First-principles data

chlorinated monoclinic HfO2(-111), with 9.2 Cl per nm², top Hf atom (originally bonded to 4 O and 3 Cl) carrying 2 NH3, 1.31 nm² cell / r2SCAN+rVV10 (remark: includes the strain of a crowded layer) / Bader charge of the Hf atom: 2.52 e / total Bader charge of the ligands: 0.21 e / outward displacement of the Hf atom: 3.86 Å / length of the Hf atom's shortest bond to the surface: 2.55 Å / number of the Hf atom's remaining bonds to the surface: 3